Formula	Symmetry	System	Theory	Result
Mg3Au	No. 157	Ag_{Au} defect, 1 out of 18	HISS	DOS near EF (about ±0.4 eV) 0.239 states/eV per atom
La8Bi2SbAs3Te2	P-1	-	PET-OMat-S (machine-learned potential)	compression modulus 56 GPa
Li2ZnGeS4	No. 7	-	r2SCAN	a-axis length 6.248 angstrom; lattice parameter b 6.542 angstrom; unit-cell edge length c 10.02 angstrom
Mo2ReSnS8	No. 8	Sb_{Mo} defect, 1 out of 4	mBEEF	DOS near EF (about ±0.4 eV) 0.210 states/eV per atom